Formula & Case & Method & Shortest interfacial Ni–Al bond, adsorbate Ni to surface Al [angstrom] & d_min(Ni_ads-Ni_surf) [angstrom] \\
\hline
atomic Ni adsorbed on Al/Ni-terminated NiAl(110) precovered with 5.3 Al(CH3) per nm² & periodic surface cell of 0.94 square nanometres & rev-vdW-DF2 & 2.31 & 2.62 \\